(010)-oriented intermetallic Sr3In4Al2 surface (C2/m), d_slab = 4.9 Å
functional: r2SCAN+D3(BJ)-ATM
E_vac − EF: 2.8 eV

titanium tin selenide TiSn4Se10 (C2/m), two-dimensional (2D) nanosheet, 1 ML
functional: rVV10
E_vac − EF: 5.9 eV

Hf4Se, (100) film, about 8 Å thick
functional: r2SCAN
E_vac − EF: 3.2 eV

Fe5Si (P-3m1), (11-20) surface, 3.9 Å film
functional: PBEsol+SOC
E_vac − EF: 4.9 eV